Calculations on the reaction H(g) + Cl* → HCl(g) (abstraction by a radical) at a surface Si atom on Cl-terminated Si(001)-(2×1) under +1.5% in-plane strain (surface cell area 2.44 nm²) with HSE06-D3(BJ)//r²SCAN+rVV10 (remark: not checked against measurements) yield an energy of adsorption before reaction, with negative values for bound states of -0.02 eV, an energy of the separated products relative to the separated reactants of -0.33 eV, a pre-desorption reaction energy, from separated reactants to adsorbed products of -0.50 eV and an energy required to desorb the gaseous product of 0.17 eV.